| compound | symmetry | system | theory | remark | E_surf [J/m²] |
|---|---|---|---|---|---|
| orthorhombic intermetallic AuSnBi2 | No. 59 | (100) surface, 7.8 Å thick film | DFT-r2SCAN | - | 0.44 |
| monoclinic germanium dioxide | No. 12 | (001) surface, 10.6 Å thick film | rigid-ion Morse (force field) | - | 1.44 |
| orthorhombic Y2GeSb | No. 63 | (001) surface, 8.2 Å thick film | PET-OMAD-S (machine-learned potential) | - | 1.04 |
| tetragonal HfTi2C2N | No. 107 | (110) surface, 6.6 Å thick film | MS-PBEl | doubtful: it includes the strain energy of another functional's geometry | 1.43 |
| trigonal Be2HgZnTe4 (beryllium mercury zinc telluride) | No. 156 | (11-20) surface, 6.3 Å thick film | DFT-r2SCAN | - | 0.20 |
| tetragonal Ca4FeO5 (calcium iron oxide) | No. 87 | (100) surface, 11.0 Å thick film | DFT-PBEsol | - | 0.98 |
| monoclinic MgY2F8 (magnesium yttrium fluoride) | No. 12 | (001) surface, 12.9 Å thick film | HISS | doubtful: it includes the strain energy of another functional's geometry | 0.72 |
| cubic intermetallic Mg2AuAg | No. 225 | (110) surface, 13.9 Å thick film | DFT (LDA) | doubtful: it includes the strain energy of another functional's geometry | 1.20 |
| hexagonal intermetallic CaHg2 | No. 191 | (11-20) surface, 12.2 Å thick film | HSEsol | doubtful: it includes the strain energy of another functional's geometry | 0.90 |
| orthorhombic W2TiVO8 (tungsten titanium vanadium oxide) | No. 44 | (100) surface, 10.1 Å thick film | CHGNet 0.3.0 (machine-learned potential) | - | 0.55 |
| orthorhombic Ag2ZnF5 (silver zinc fluoride) | No. 63 | (001) surface, 10.6 Å thick film | SOGGA | doubtful: it includes the strain energy of another functional's geometry | 0.16 |
| tetragonal Al2SiTe | No. 122 | (110) surface, 6.3 Å thick film | DFT-HSE06 | - | 0.74 |
| monoclinic InGa2AlO6 (indium gallium aluminum oxide) | No. 15 | (110) surface, 13.0 Å thick film | DFT-PBEsol | - | 1.03 |
| ScAgGe | P-6m2 | (11-20) surface, 6.5 Å film | optPBE-vdW | doubtful: it includes the strain energy of another functional's geometry | 1.19 |
| RbAgH2Br4 | I222 | (010) surface, 8.1 Å film | DFT-HSE06 | doubtful: the cells may differ in a second way, such as a distortion that only some of them made, so their differences needn't come from the stated change | 0.01 |
| tetragonal intermetallic MnPt2Al | No. 123 | (110) surface, 12.1 Å thick film | DFT-PBEsol | not the ground state | 1.84 |
| tetragonal Zr2O (zirconium oxide) | No. 136 | (001) surface, 6.5 Å thick film | vdW-DF3-opt2 | doubtful: it includes the strain energy of another functional's geometry | 2.00 |
| tetragonal intermetallic Pd3CuGa2 | No. 123 | (110) surface, 4.4 Å thick film | DFT-r2SCAN | - | 1.09 |
| BaCa3Pd | I4mm | (100) surface, 8.6 Å film | DFT-r2SCAN | - | 0.47 |
| tetragonal CaNiGe (calcium nickel germanide) | No. 129 | (100) surface, 8.3 Å thick film | DFT-r2SCAN | - | 0.95 |
| orthorhombic Rb2CuTaSe4 (rubidium copper tantalum selenide) | No. 70 | (010) surface, 17.3 Å thick film | DFT-r2SCAN | - | 0.25 |
| orthorhombic intermetallic Pt3Cu2In | No. 65 | (010) surface, 6.0 Å thick film | DFT-PBEsol | - | 1.59 |
| tetragonal intermetallic Ni3Fe | No. 123 | (110) surface, 3.5 Å thick film | DFT-PBEsol | - | 2.63 |
| orthorhombic Zn3S2Se | No. 36 | (110) surface, 11.3 Å thick film | MACE-MPA-0 (machine-learned potential) | - | 0.34 |
| monoclinic intermetallic Y2ZnSn | No. 11 | (010) surface, 8.4 Å thick film | PET-OMat-S (machine-learned potential) | - | 1.00 |
| tetragonal Zr4ZnSb (zirconium zinc antimonide) | No. 124 | (101) surface, 6.5 Å thick film | DFT-r2SCAN | - | 1.55 |
| rhombohedral YAgOSe | No. 166 | (11-20) surface, 9.9 Å thick film | SevenNet-l3i5 (machine-learned potential) | - | 0.45 |
| orthorhombic TlSbO4 | No. 65 | (100) surface, 13.7 Å thick film | PET-MAD-S 1.6 (machine-learned potential) | - | 1.81 |
| monoclinic InGa3Al2N6 (indium gallium aluminum nitride) | No. 5 | (100) surface, 14.4 Å thick film | DFT-HSE06 | - | 2.06 |
| Mg2HgZnSe4 | I-42m | (100) surface, 5.9 Å film | DFT-r2SCAN | doubtful: it includes the strain energy of another functional's geometry | 0.93 |
| triclinic intermetallic Ag7Cu2 | No. 2 | (001) surface, 12.0 Å thick film | DFT-r2SCAN | - | 1.19 |
| hexagonal Sc3MnAl3Si2 (scandium manganese aluminum silicide) | No. 189 | (10-10) surface, 5.7 Å thick film | DFT-PBEsol | not the ground state | 1.71 |